Relaxed structures from a DFT study of interstitial Cu in GaAl3P4 (P-43m)

They can include metastable forms and reference structures, such as a clean host or a free molecule. Learned potentials proposed many of the starting structures, and made any amorphous part.

A periodic cell (Al18CuGa6P24, charge +1), relaxed in r2SCAN:
49
Lattice="-5.4726 -5.4726 5.4726 -5.4726 5.4726 5.4726 -5.4726 0 -10.9453" pbc="T T T"
Al -8.207 -0.014 -8.204
P -9.575 -1.374 -6.835
P -6.849 1.352 -6.828
P -9.562 4.089 -6.836
Al -8.204 -2.745 -5.503
Ga -10.94 -0.011 -5.467
Ga -5.426 0.024 -5.501
Al -8.21 2.722 -5.462
P -9.582 -4.13 -4.106
P -12.312 -1.375 -4.103
P -6.814 -1.368 -4.109
P -4.096 1.35 -4.079
P -9.575 1.356 -4.1
P -12.309 4.085 -4.084
Al -10.983 -2.748 -2.729
Cu -8.174 -2.75 -2.724
Al -13.675 -0.015 -2.729
Al -8.202 0.026 -2.724
Al -2.72 -0.014 -2.719
Al -10.934 2.721 -2.732
Al -5.464 2.721 -2.718
P -12.303 1.353 -1.368
P -6.822 1.353 -1.351
P -9.568 4.074 -1.351
P -9.586 -1.373 -1.344
P -4.085 -1.373 -1.348
Ga -10.972 0.023 0.049
Ga -5.456 -0.012 0.018
Al -8.186 2.72 0.012
Al -8.196 -2.748 0.054
P -12.304 -1.397 1.377
P -6.824 -1.374 1.384
P -9.55 1.351 1.378
P -4.095 1.357 1.383
P -6.836 4.087 1.388
Al -5.463 -2.748 2.747
Al -13.673 -0.052 2.749
Al -5.462 2.717 2.749
Al -8.19 -0.013 2.753
Al -10.887 2.724 2.753
P -6.835 -4.105 4.112
P -9.56 -1.387 4.106
P -12.286 1.337 4.134
P -6.831 1.357 4.114
Ga -5.505 5.42 5.444
Al -8.204 -2.754 5.488
Ga -10.888 -0.056 5.528
Al -8.194 2.721 5.48
P -9.559 1.367 6.857

A periodic cell (Al18CuGa6P24, charge +3), relaxed in r2SCAN:
49
Lattice="-5.4726 -5.4726 5.4726 -5.4726 5.4726 5.4726 -5.4726 0 -10.9453" pbc="T T T"
P -6.826 -1.359 -9.554
P -6.831 1.369 -6.839
Al -8.307 -2.633 -5.561
Ga -5.477 0.002 -5.462
Al -8.226 2.705 -5.488
P -9.523 -4.101 -4.112
P -12.307 -1.362 -4.096
P -6.844 -1.376 -4.103
P -9.593 1.365 -4.11
Al -8.206 0.013 -2.75
Al -10.948 -2.76 -2.745
Al -2.705 0.018 -2.735
Al -10.944 2.714 -2.725
Al -5.461 2.703 -2.72
Al -5.371 -2.627 -2.647
P -9.542 -1.392 -1.414
P -6.852 1.366 -1.365
P -4.044 -1.296 -1.307
P -12.342 1.381 -1.328
P -9.617 4.072 -1.322
Ga -10.894 -0.131 -0.057
Al -8.21 -2.76 -0.016
Ga -5.485 0.013 0.02
Al -8.209 2.718 0.006
P -6.857 -1.365 1.346
P -9.566 -4.103 1.367
P -12.321 -1.398 1.376
Cu -12.293 1.404 1.367
P -9.617 1.382 1.384
P -4.108 1.388 1.365
P -6.85 4.115 1.358
Al -5.492 -2.743 2.711
Al -8.224 -0.035 2.74
Al -2.726 0.02 2.723
Al -5.48 2.724 2.724
Al -13.74 -0.121 2.795
P -4.164 -1.3 4.045
P -12.29 1.373 4.047
P -6.807 -4.087 4.128
P -9.564 -1.392 4.1
P -6.872 1.389 4.083
P -4.108 4.084 4.098
Al -8.2 -2.752 5.481
Ga -10.907 -0.054 5.461
Ga -5.513 0.011 5.463
Al -8.186 2.734 5.493
Ga -5.457 5.424 5.455
P -9.579 1.379 6.833
Al -8.234 -0.037 8.213

A periodic cell (Al18CuGa6P24, charge +3, atomic moments summing to 1.2 μB), relaxed in r2SCAN:
49
Lattice="-5.4726 -5.4726 5.4726 -5.4726 5.4726 5.4726 -5.4726 0 -10.9453" pbc="T T T"
P -6.825 -1.359 -9.548
P -6.847 1.367 -6.822
Al -8.342 -2.661 -5.579
Ga -5.461 -0.015 -5.476
Al -8.245 2.739 -5.493
P -9.557 -4.111 -4.106
P -12.309 -1.363 -4.095
P -6.839 -1.445 -4.103
P -9.579 1.36 -4.101
P -4.104 1.361 -4.109
Al -10.964 -2.753 -2.738
Al -8.212 -0.014 -2.747
Al -2.706 0.023 -2.739
Al -10.947 2.718 -2.734
Al -5.334 -2.657 -2.628
P -9.543 -1.412 -1.411
P -6.838 1.363 -1.385
P -4.032 -1.302 -1.308
P -12.346 1.37 -1.341
P -9.615 4.049 -1.324
Ga -10.858 -0.089 -0.086
Al -8.207 -2.753 -0.005
Ga -5.473 0.006 0.014
Al -8.192 2.719 -0.001
P -6.856 -1.364 1.342
P -12.321 -1.337 1.376
Cu -12.299 1.405 1.369
P -9.585 1.367 1.377
P -4.106 1.392 1.368
P -6.849 4.113 1.356
Al -5.495 -2.739 2.709
Al -2.743 0.013 2.723
Al -5.483 2.733 2.724
Al -10.915 -2.736 2.754
Al -13.776 -0.087 2.82
Al -8.203 -0.027 2.752
P -4.174 -1.305 4.048
P -6.82 -4.087 4.117
P -9.552 -1.385 4.103
P -12.291 1.365 4.059
P -6.858 1.386 4.094
P -4.124 4.093 4.096
Al -8.198 -2.743 5.48
Ga -10.9 -0.052 5.466
Ga -5.506 0.018 5.474
Al -8.182 2.736 5.496
Ga -5.476 5.438 5.45
P -9.579 1.381 6.835
Al -8.246 -0.037 8.205

A periodic cell (Al18CuGa6P24, charge -1), relaxed in r2SCAN:
49
Lattice="-5.4726 -5.4726 5.4726 -5.4726 5.4726 5.4726 -5.4726 0 -10.9453" pbc="T T T"
P -6.847 1.382 -6.87
Al -8.218 -2.725 -5.465
Ga -5.424 0.088 -5.521
Al -8.195 2.728 -5.469
P -9.612 -4.144 -4.137
P -12.309 -1.362 -4.1
P -6.812 -1.306 -4.14
P -9.589 1.381 -4.117
Cu -8.191 -2.752 -2.732
Al -10.935 -2.732 -2.737
Al -5.485 -2.732 -2.738
Al -8.208 0.049 -2.744
Al -2.736 -0.014 -2.73
Al -10.945 2.732 -2.727
Al -5.477 2.734 -2.745
P -4.121 -1.364 -1.365
P -12.344 1.394 -1.37
P -6.838 1.382 -1.36
P -9.574 4.106 -1.378
P -9.599 -1.31 -1.349
Al -8.203 -2.728 -0.009
Ga -5.469 -0.003 0.006
Ga -10.988 0.088 0.039
Al -8.229 2.728 -0.006
P -9.552 -4.077 1.371
P -12.312 -1.368 1.366
P -6.838 -1.365 1.37
P -9.575 1.381 1.398
P -4.101 1.364 1.364
P -6.861 4.075 1.387
Al -5.476 -2.739 2.738
Al -13.679 -0.003 2.731
Al -8.202 -0.013 2.748
Al -2.748 -0.012 2.726
Al -5.477 2.73 2.734
P -6.84 -4.131 4.096
P -9.548 -1.402 4.102
P -4.116 -1.362 4.105
P -12.277 1.324 4.139
P -6.849 1.365 4.106
P -4.097 4.073 4.086
Ga -5.517 5.379 5.428
Al -8.186 -2.744 5.48
Ga -10.902 -0.096 5.522
Ga -5.487 -0.005 5.467
Al -8.234 2.732 5.468
P -9.582 1.345 6.848
P -6.873 4.071 6.849
Al -8.22 -0.013 8.207

A periodic cell (Al18CuGa6P24, atomic moments summing to 0.4 μB), relaxed in r2SCAN:
49
Lattice="-5.4726 -5.4726 5.4726 -5.4726 5.4726 5.4726 -5.4726 0 -10.9453" pbc="T T T"
Al -8.207 -0.02 -8.203
P -9.578 -1.374 -6.831
P -6.841 1.36 -6.842
P -9.557 4.075 -6.843
Al -8.204 -2.742 -5.479
Ga -10.944 -0.011 -5.466
Ga -5.42 0.045 -5.503
Al -8.198 2.718 -5.46
P -9.59 -4.141 -4.114
P -12.303 -1.374 -4.098
P -6.807 -1.348 -4.115
P -9.575 1.361 -4.1
P -12.323 4.072 -4.085
Al -10.954 -2.747 -2.728
Cu -8.182 -2.747 -2.724
Al -13.677 -0.02 -2.73
Al -8.198 0.029 -2.726
Al -2.721 -0.018 -2.718
Al -10.935 2.721 -2.724
Al -5.462 2.721 -2.725
P -4.096 -1.373 -1.351
P -12.317 1.367 -1.363
P -9.563 4.081 -1.359
P -9.588 -1.348 -1.339
P -6.822 1.36 -1.349
Al -8.194 -2.743 0.028
Ga -5.454 -0.012 0.018
Al -8.2 2.717 0.01
Ga -10.976 0.047 0.052
P -9.553 -4.106 1.387
P -12.303 -1.392 1.379
P -6.823 -1.374 1.383
P -9.558 1.36 1.393
P -4.09 1.354 1.382
P -6.843 4.074 1.395
Al -5.463 -2.751 2.748
Al -13.67 -0.033 2.747
Al -5.462 2.719 2.748
Al -8.191 -0.02 2.755
Al -10.915 2.725 2.751
P -6.83 -4.124 4.113
P -9.547 -1.4 4.111
P -12.278 1.328 4.14
P -6.835 1.355 4.114
Ga -5.501 5.394 5.444
Al -8.19 -2.755 5.49
Ga -10.894 -0.081 5.528
Al -8.208 2.72 5.479
P -9.565 1.349 6.857

A periodic cell (Al18CuGa6P24, charge +2, atomic moments summing to 0.6 μB), relaxed in r2SCAN:
49
Lattice="-5.4726 -5.4726 5.4726 -5.4726 5.4726 5.4726 -5.4726 0 -10.9453" pbc="T T T"
P -6.827 -1.367 -9.555
P -6.832 1.366 -6.839
Al -8.306 -2.636 -5.56
Ga -5.48 0.007 -5.457
Al -8.223 2.717 -5.486
Ga -10.928 5.438 -5.48
P -9.522 -4.109 -4.114
P -12.307 -1.366 -4.096
P -6.84 -1.395 -4.103
P -9.588 1.362 -4.11
Al -10.946 -2.761 -2.752
Al -8.201 0.01 -2.754
Al -2.7 0.024 -2.737
Al -10.951 2.71 -2.726
Al -5.464 2.718 -2.725
Al -5.369 -2.632 -2.648
P -9.535 -1.406 -1.419
P -6.849 1.363 -1.369
P -4.039 -1.298 -1.304
P -12.34 1.371 -1.323
P -9.625 4.06 -1.317
Ga -10.89 -0.119 -0.061
Al -8.201 -2.763 -0.016
Ga -5.483 0.022 0.022
Al -8.208 2.716 0.01
P -6.857 -1.369 1.345
P -9.568 -4.106 1.37
P -12.323 -1.387 1.375
Cu -12.294 1.403 1.365
P -9.621 1.372 1.38
P -4.105 1.386 1.37
P -6.849 4.11 1.358
Al -5.497 -2.744 2.711
Al -8.228 -0.026 2.734
Al -2.725 0.022 2.72
Al -5.481 2.733 2.727
Al -13.747 -0.109 2.798
P -4.168 -1.303 4.041
P -12.291 1.364 4.041
P -6.812 -4.093 4.129
P -9.568 -1.389 4.101
P -6.868 1.379 4.079
P -4.108 4.086 4.1
Al -8.202 -2.742 5.481
Ga -10.92 -0.036 5.459
Ga -5.511 0.018 5.468
Al -8.184 2.73 5.494
P -9.579 1.372 6.836
Al -8.229 -0.025 8.215

A periodic cell (Al18CuGa6P24, charge +1), relaxed in r2SCAN:
49
Lattice="-5.4726 -5.4726 5.4726 -5.4726 5.4726 5.4726 -5.4726 0 -10.9453" pbc="T T T"
Al -8.144 -0.026 -8.222
P -9.501 -1.407 -6.864
P -6.795 1.343 -6.848
P -9.525 4.07 -6.844
Al -8.147 -2.765 -5.475
Ga -10.805 -0.022 -5.484
Ga -5.419 -0.026 -5.486
Al -8.145 2.715 -5.478
P -9.525 -4.125 -4.121
P -12.245 -1.395 -4.121
P -6.786 -1.389 -4.118
P -9.503 1.358 -4.098
P -12.247 4.08 -4.112
Al -5.452 2.688 -2.778
Al -10.879 -2.783 -2.725
Al -13.623 -0.024 -2.705
Al -8.147 -0.029 -2.746
Al -2.699 -0.025 -2.749
Al -10.887 2.714 -2.743
P -9.529 -1.383 -1.385
P -4.062 -1.394 -1.388
P -6.789 1.343 -1.374
P -12.253 1.352 -1.377
P -9.526 4.081 -1.378
Al -8.174 -2.761 -0.021
Ga -16.358 -0.024 -0.008
Ga -10.891 -0.023 -0.013
Ga -5.42 -0.025 -0.019
Al -8.166 2.708 -0.019
P -6.789 -1.402 1.338
P -9.525 -4.128 1.354
P -12.264 -1.378 1.356
P -4.058 1.33 1.366
P -9.532 1.351 1.354
P -6.808 4.067 1.367
Al -5.453 -2.738 2.742
Al -13.641 -0.026 2.724
Al -8.158 -0.027 2.674
Al -10.899 2.714 2.719
Al -5.398 2.733 2.702
P -6.785 -4.146 4.084
P -9.537 -1.406 4.081
P -6.769 1.339 4.082
P -12.276 1.355 4.079
Cu -8.174 -0.019 5.445
Al -8.156 -2.808 5.46
Ga -10.967 -0.024 5.46
Al -8.151 2.758 5.457
P -9.536 1.354 6.839

A periodic cell (Al18CuGa6P24, atomic moments summing to 0.3 μB), relaxed in r2SCAN with forces of up to 0.10 eV/Å left:
49
Lattice="-5.4726 -5.4726 5.4726 -5.4726 5.4726 5.4726 -5.4726 0 -10.9453" pbc="T T T"
Al -8.189 -0.011 -8.205
P -9.561 -1.375 -6.849
P -6.827 1.359 -6.848
P -9.571 4.087 -6.843
Al -8.2 -2.744 -5.483
Ga -10.927 -0.021 -5.474
Ga -5.471 -0.022 -5.488
Al -8.199 2.726 -5.482
Ga -10.929 5.453 -5.475
P -9.567 -4.115 -4.116
P -12.296 -1.387 -4.113
P -6.844 -1.373 -4.112
P -9.569 1.36 -4.115
P -4.104 1.353 -4.118
P -12.304 4.103 -4.102
Al -8.21 -0.01 -2.753
Al -2.705 0.034 -2.769
Al -5.461 2.723 -2.751
Al -10.933 -2.747 -2.742
Al -13.639 -0.053 -2.711
Al -10.938 2.726 -2.748
P -9.569 -1.373 -1.386
P -4.08 -1.36 -1.39
P -12.304 1.357 -1.377
P -6.849 1.375 -1.393
P -9.576 4.085 -1.375
Cu -5.485 -2.751 -0.013
Al -8.233 -2.747 -0.008
Ga -10.943 -0.02 -0.016
Ga -5.46 0.072 -0.008
Al -8.204 2.724 -0.006
P -12.302 -1.387 1.353
P -6.844 -1.354 1.373
P -9.576 1.36 1.352
P -4.076 1.376 1.381
P -6.845 4.081 1.374
Al -13.708 -0.056 2.69
Al -10.943 2.722 2.7
Al -5.467 2.723 2.735
Al -5.467 -2.746 2.753
Al -8.225 0.04 2.751
P -6.828 -4.115 4.105
P -9.55 -1.394 4.078
P -12.323 1.337 4.074
P -6.823 1.354 4.103
Al -8.195 -2.748 5.464
Ga -10.931 -0.064 5.464
Al -8.166 2.728 5.464
P -9.547 1.343 6.847

A periodic cell (Al18CuGa6P24, charge +1), relaxed in r2SCAN:
49
Lattice="-5.4726 -5.4726 5.4726 -5.4726 5.4726 5.4726 -5.4726 0 -10.9453" pbc="T T T"
P -6.876 1.359 -6.873
Al -8.238 -2.764 -5.499
Ga -5.572 -0.022 -5.493
Cu -2.8 -0.021 -5.487
Al -8.243 2.713 -5.497
P -9.599 -4.123 -4.125
P -6.882 -1.404 -4.111
P -9.596 1.345 -4.126
P -4.143 1.355 -4.104
Al -10.966 -2.757 -2.76
Al -8.243 -0.021 -2.754
Al -10.999 2.686 -2.784
Al -2.757 -0.021 -2.7
Al -5.523 2.736 -2.729
P -9.603 -1.395 -1.391
P -4.13 -1.401 -1.372
P -12.331 1.343 -1.377
P -6.858 1.329 -1.391
P -9.615 4.071 -1.403
Al -8.227 -2.72 -0.015
Ga -10.963 -0.028 -0.022
Ga -5.492 -0.024 -0.007
Al -8.235 2.67 -0.02
P -12.332 -1.402 1.337
P -4.125 1.347 1.348
P -6.852 -1.393 1.36
P -9.603 1.333 1.36
P -6.855 4.079 1.353
Al -5.488 -2.758 2.726
Al -13.701 -0.028 2.674
Al -8.219 -0.022 2.719
Al -2.765 -0.025 2.718
Al -10.948 2.734 2.698
Al -5.474 2.691 2.742
P -6.852 -4.12 4.096
P -9.577 -1.406 4.076
P -4.125 -1.389 4.087
P -12.314 1.344 4.084
P -6.866 1.345 4.089
P -4.125 4.089 4.082
Al -8.219 -2.761 5.465
Ga -10.887 -0.026 5.463
Ga -5.494 -0.026 5.453
Al -8.219 2.714 5.46
Ga -5.488 5.448 5.456
P -6.858 -1.389 6.823
P -9.579 1.357 6.839
P -6.863 4.093 6.822
Al -8.218 -0.027 8.195

A periodic cell (Al18CuGa6P24, atomic moments summing to 0.2 μB), relaxed in r2SCAN with forces of up to 0.11 eV/Å left:
49
Lattice="-5.4726 -5.4726 5.4726 -5.4726 5.4726 5.4726 -5.4726 0 -10.9453" pbc="T T T"
Al -8.199 -0.015 -8.215
P -6.822 1.347 -6.857
Al -8.202 -2.686 -5.474
Ga -5.453 -0.016 -5.487
Al -8.191 2.695 -5.479
P -9.576 -4.097 -4.107
P -6.813 -1.37 -4.105
P -9.568 1.348 -4.11
Al -8.192 -0.013 -2.751
Al -10.906 2.759 -2.767
Al -10.964 -2.708 -2.722
Al -2.722 0.005 -2.75
Al -5.42 2.688 -2.711
P -9.545 -1.392 -1.387
P -4.084 -1.364 -1.382
P -12.287 1.368 -1.385
P -6.835 1.36 -1.378
P -9.554 4.091 -1.376
Al -8.18 -2.75 0
Cu -13.692 -0.052 -0.007
Ga -10.862 -0.009 -0.009
Ga -5.456 0.006 -0.014
Ga -0.051 -0.022 -0.026
Al -8.177 2.732 -0.002
P -9.558 -4.115 1.35
P -12.275 -1.393 1.37
P -6.829 -1.362 1.353
P -9.549 1.384 1.371
P -4.082 1.358 1.356
P -6.825 4.11 1.357
Al -5.473 -2.737 2.714
Al -8.192 0.003 2.725
Al -10.917 2.735 2.736
Al -5.503 2.682 2.683
Al -13.662 -0.009 2.752
P -6.839 -4.09 4.082
P -9.562 -1.364 4.091
P -4.103 -1.374 4.086
P -12.291 1.375 4.091
P -6.836 1.36 4.102
P -4.112 4.066 4.07
Al -8.212 -2.742 5.453
Ga -10.93 0.008 5.461
Ga -5.461 -0.013 5.459
Al -8.211 2.725 5.453
P -6.833 -1.38 6.823
P -9.572 1.375 6.835
P -6.842 4.081 6.839
Al -8.196 -0.01 8.168

A periodic cell (Al36CuGa12P48, charge +1), relaxed in r2SCAN:
97
Lattice="5.4726 10.9453 5.4726 5.4726 5.4726 -10.9453 -5.4726 10.9453 -5.4726" pbc="T T T"
P 1.36 15.044 -12.307
Ga -0.001 10.948 -10.946
Al 2.737 13.674 -10.946
Ga -0.004 16.418 -10.944
Al 2.738 19.155 -10.889
P 4.094 9.586 -9.586
P 1.369 12.318 -9.576
P 4.104 15.04 -9.573
P -1.37 15.051 -9.58
P 1.362 17.782 -9.567
P 4.113 20.53 -9.568
Al 5.418 8.212 -8.211
Al 2.726 10.944 -8.21
Al -0.003 13.683 -8.217
Al 5.478 13.684 -8.198
Al 2.745 16.419 -8.208
Al 5.473 19.154 -8.198
Al 2.737 21.887 -8.198
Al 5.472 24.619 -8.21
P -1.366 12.312 -6.851
P 1.37 15.048 -6.851
P 4.093 6.839 -6.838
P 1.365 9.579 -6.842
P 6.831 9.589 -6.831
P 4.091 12.321 -6.848
P 6.843 15.053 -6.839
P 4.099 17.789 -6.841
P 1.369 20.521 -6.838
P 6.839 20.524 -6.84
P 4.101 23.262 -6.844
Ga -0.001 5.475 -5.473
Al 2.727 8.211 -5.474
Ga 0.001 10.946 -5.476
Al -2.738 13.685 -5.527
Al 2.737 13.691 -5.469
Al 8.204 13.684 -5.471
Ga 5.472 16.42 -5.472
Ga 0.044 16.465 -5.514
Al 2.745 19.162 -5.471
Al 8.198 19.154 -5.472
Ga 5.434 10.99 -5.432
P 1.369 6.845 -4.104
P -1.362 9.572 -4.112
P 4.096 9.577 -4.104
P -4.116 12.307 -4.115
P 1.378 12.309 -4.11
P 6.848 12.319 -4.091
P 4.107 15.049 -4.104
P 9.573 15.046 -4.099
P -1.356 15.066 -4.118
P 1.382 17.792 -4.097
P 6.84 17.788 -4.102
P 4.108 20.527 -4.102
Al 2.735 5.471 -2.746
Al -0.001 8.201 -2.736
Al 5.476 8.22 -2.736
Al -2.736 10.893 -2.735
Al 2.738 10.946 -2.728
Cu -2.718 13.682 -2.738
Al 0.056 13.683 -2.734
Al 5.475 13.689 -2.728
Al 2.747 16.414 -2.735
Al 8.201 16.416 -2.738
Al 0.002 19.156 -2.741
Al 5.471 19.153 -2.736
Al 2.735 21.888 -2.744
P 1.358 4.114 -1.379
P -1.373 6.841 -1.373
P 4.097 6.849 -1.382
P 1.373 9.567 -1.371
P -1.355 12.305 -1.355
P 4.105 12.317 -1.373
P 1.377 15.057 -1.36
P 6.844 15.054 -1.365
P -1.363 17.799 -1.363
P 4.101 17.79 -1.371
P 1.374 20.518 -1.373
Ga -0.003 5.477 -0.002
Al 2.746 8.211 0.005
Ga 0.048 10.905 0.047
Ga 5.473 10.948 -0.001
Al 2.747 13.681 0
Al 8.208 13.68 -0.001
Ga 0.002 16.421 0.003
Al 2.736 19.146 0.001
P 1.363 6.853 1.363
P 4.106 9.58 1.37
P 1.377 12.326 1.377
P 6.843 12.315 1.368
P 4.104 15.052 1.366
P 1.37 17.785 1.37
Al 2.738 5.527 2.737
Al 2.738 10.939 2.738
Al 5.473 13.681 2.725
Al 2.735 16.411 2.736
P 4.097 12.327 4.096
Ga 5.43 10.906 5.429

A periodic cell (Al36CuGa12P48, atomic moments summing to 0.3 μB), relaxed in r2SCAN:
97
Lattice="5.4726 10.9453 5.4726 5.4726 5.4726 -10.9453 -5.4726 10.9453 -5.4726" pbc="T T T"
P 1.363 15.05 -12.311
Al 2.735 8.212 -10.943
Ga 0.005 10.946 -10.946
Al 2.737 13.683 -10.942
Ga 0 16.426 -10.943
Al 2.733 19.164 -10.907
P 4.097 9.589 -9.578
P 1.371 12.319 -9.579
P 4.102 15.045 -9.567
P -1.367 15.057 -9.577
P 1.365 17.795 -9.567
P 4.105 20.538 -9.57
Al 0.002 8.216 -8.208
Al 5.44 8.217 -8.207
Al 2.732 10.951 -8.206
Al 0.008 13.688 -8.218
Al 5.472 13.681 -8.197
Al 2.747 16.424 -8.214
Al 5.473 19.162 -8.206
Al 2.732 21.899 -8.203
Al 5.469 24.626 -8.207
P -1.365 12.324 -6.853
P 1.39 15.052 -6.866
P 4.093 6.849 -6.838
P 1.369 9.585 -6.839
P 6.823 9.602 -6.824
P 4.091 12.325 -6.841
P 6.839 15.058 -6.841
P 4.101 17.8 -6.846
P 1.368 20.531 -6.842
P 6.846 20.527 -6.844
P 4.102 23.266 -6.839
Al 2.737 2.743 -5.47
Ga -0.001 5.474 -5.468
Al 2.728 8.215 -5.464
Ga 0.001 10.954 -5.473
Al -2.734 13.691 -5.505
Al 2.74 13.694 -5.474
Al 8.194 13.682 -5.471
Ga 5.471 16.426 -5.473
Ga 0.057 16.452 -5.523
Al 2.742 19.171 -5.473
Ga 5.425 10.977 -5.417
P 1.367 6.846 -4.102
P -1.365 9.577 -4.109
P 4.079 9.58 -4.084
P -4.119 12.305 -4.12
P 1.378 12.321 -4.108
P 6.837 12.33 -4.087
P 9.56 15.041 -4.099
P -1.349 15.077 -4.124
P 4.103 15.059 -4.106
P 1.386 17.803 -4.108
P 6.842 17.795 -4.101
P 4.108 20.531 -4.102
Al 0.003 19.154 -2.752
Al 0.002 2.739 -2.738
Al -2.736 5.478 -2.736
Al 2.739 5.478 -2.74
Al 0.004 8.21 -2.736
Al 5.471 8.222 -2.733
Al -2.736 10.908 -2.736
Al 2.732 10.952 -2.725
Cu -2.727 13.69 -2.739
Al 0.038 13.691 -2.739
Al 5.473 13.699 -2.731
Al 2.742 16.427 -2.74
Al 8.203 16.42 -2.737
Al 2.737 21.893 -2.741
P 1.366 4.116 -1.376
P -1.369 6.851 -1.37
P 4.104 6.853 -1.383
P 1.379 9.571 -1.371
P -1.355 12.309 -1.353
P 4.101 12.328 -1.372
P 1.376 15.064 -1.369
P 6.845 15.059 -1.365
P -1.37 17.803 -1.37
P 4.107 17.794 -1.371
P 1.375 20.513 -1.386
Ga 0 5.477 0.001
Al 2.748 8.208 0.001
Ga 0.039 10.9 0.039
Ga 5.473 10.953 -0.001
Al 2.739 13.689 0.001
Ga -0.002 16.425 -0.002
Al 2.737 19.153 -0.003
P 1.364 6.854 1.365
P 4.105 9.585 1.366
P 1.373 12.327 1.373
P 6.845 12.321 1.37
P 4.101 15.054 1.373
P 1.368 17.795 1.369
Al 2.735 5.503 2.734
Al 2.735 10.944 2.735
P 4.099 12.322 4.099
Ga 5.439 10.895 5.439

A periodic cell (Al36CuGa12P48, charge -1), relaxed in r2SCAN with forces of up to 0.11 eV/Å left:
97
Lattice="5.4726 10.9453 5.4726 5.4726 5.4726 -10.9453 -5.4726 10.9453 -5.4726" pbc="T T T"
Al -0.004 13.688 -13.679
P 1.367 15.058 -12.316
Al 2.742 8.215 -10.942
Ga 0.011 10.944 -10.947
Al 2.734 13.69 -10.941
Ga 0 16.43 -10.942
Al 2.727 19.171 -10.922
P 4.101 9.59 -9.573
P 1.374 12.32 -9.581
P -1.368 15.06 -9.573
P 4.096 15.051 -9.564
P 1.366 17.806 -9.57
P 4.099 20.545 -9.576
Al 2.731 5.478 -8.211
Al 0.003 8.222 -8.209
Al 5.46 8.222 -8.205
Al -2.735 10.951 -8.216
Al 2.738 10.954 -8.206
Al 0.016 13.69 -8.22
Al 5.467 13.68 -8.201
Al 2.748 16.432 -8.219
Al 5.473 19.169 -8.215
Al 2.73 21.905 -8.208
P -1.366 12.333 -6.856
P 1.407 15.052 -6.883
P 4.092 6.857 -6.842
P 1.374 9.586 -6.841
P 6.818 9.615 -6.819
P 4.094 12.326 -6.839
P 6.836 15.061 -6.846
P 4.103 17.81 -6.85
P 1.366 20.54 -6.848
P 6.853 20.529 -6.85
P 4.103 23.27 -6.838
Al 2.737 2.749 -5.471
Ga -0.001 5.471 -5.464
Al -2.734 8.215 -5.478
Al 2.729 8.217 -5.459
Ga 0.004 10.959 -5.476
Al -2.731 13.696 -5.489
Al 2.744 13.694 -5.481
Al 8.189 13.683 -5.472
Ga 0.072 16.442 -5.531
Ga 5.472 16.43 -5.475
Al 2.738 19.178 -5.475
Ga 5.421 10.967 -5.404
P 1.366 6.847 -4.102
P -1.368 9.584 -4.109
P 4.066 9.581 -4.069
P -4.121 12.306 -4.125
P 1.376 12.333 -4.109
P 6.835 12.341 -4.086
P 9.549 15.039 -4.097
P -1.342 15.088 -4.134
P 4.099 15.067 -4.108
P 1.388 17.813 -4.114
P 6.843 17.802 -4.102
P 4.106 20.536 -4.105
Al 0.003 19.154 -2.759
Al 0.004 2.742 -2.733
Al -2.734 5.487 -2.736
Al 2.74 5.482 -2.737
Al 0.008 8.217 -2.74
Al 5.466 8.222 -2.732
Al -2.736 10.92 -2.74
Al 2.727 10.959 -2.727
Cu -2.73 13.686 -2.739
Al 0.024 13.698 -2.747
Al 5.473 13.706 -2.737
Al 2.738 16.433 -2.745
P 1.372 4.119 -1.373
P -1.367 6.862 -1.37
P 4.107 6.855 -1.382
P 1.383 9.578 -1.377
P -1.353 12.314 -1.354
P 4.098 12.337 -1.373
P 1.371 15.071 -1.376
P 6.844 15.063 -1.368
P -1.375 17.804 -1.378
P 4.108 17.798 -1.371
P 1.378 20.511 -1.399
Ga 0.001 5.475 0.002
Al 2.746 8.207 -0.005
Ga 0.034 10.897 0.034
Ga 5.472 10.957 -0.002
Al 2.733 13.696 -0.002
Ga 0 16.431 -0.003
Ga -0.025 21.83 -0.028
P 1.364 6.854 1.363
P 4.102 9.589 1.362
P 1.372 12.332 1.369
P 6.845 12.328 1.37
P 4.098 15.057 1.379
P 1.37 17.807 1.37
Al 2.733 5.484 2.728
Al 2.734 10.947 2.732
P 4.101 12.32 4.1

A periodic cell (Al18CuGa6P24, charge +1), relaxed in r2SCAN with forces of up to 0.15 eV/Å left:
49
Lattice="-5.4726 -5.4726 5.4726 -5.4726 5.4726 5.4726 -5.4726 0 -10.9453" pbc="T T T"
P -6.867 1.334 -6.88
Al -8.235 -2.762 -5.516
Ga -5.496 -0.094 -5.505
Al -8.29 2.708 -5.509
P -9.593 -4.143 -4.157
P -6.871 -1.415 -4.123
P -9.613 1.334 -4.131
P -4.131 1.34 -4.132
Al -10.963 -2.764 -2.842
Al -8.213 -0.006 -2.788
Al -10.979 2.713 -2.78
Al -2.747 -0.039 -2.746
Al -5.507 2.71 -2.713
P -9.589 -1.401 -1.419
P -4.133 -1.395 -1.4
P -12.352 1.345 -1.416
P -6.874 1.329 -1.381
P -9.593 4.058 -1.411
Cu -11.017 -2.687 -0.055
Al -8.178 -2.768 -0.024
Ga -10.98 0.034 -0.03
Ga -5.487 -0.029 -0.021
Al -8.229 2.71 -0.02
P -6.859 -1.387 1.347
P -9.591 1.34 1.347
P -4.127 1.356 1.333
P -6.868 4.08 1.343
P -12.367 -1.382 1.364
Al -5.489 -2.763 2.701
Al -13.733 0.005 2.734
Al -8.229 -0.028 2.716
Al -2.784 -0.041 2.675
Al -10.963 2.702 2.715
Al -5.504 2.705 2.703
P -6.863 -4.124 4.066
P -9.598 -1.391 4.077
P -4.122 -1.395 4.067
P -12.327 1.329 4.079
P -6.868 1.345 4.076
P -4.131 4.081 4.055
Al -8.231 -2.766 5.432
Ga -5.497 -0.027 5.423
Al -8.234 2.713 5.44
Ga -5.5 5.445 5.421
Ga -10.961 -0.034 5.453
P -6.869 -1.389 6.793
P -9.599 1.348 6.806
P -6.86 4.087 6.8
Al -8.237 -0.027 8.162
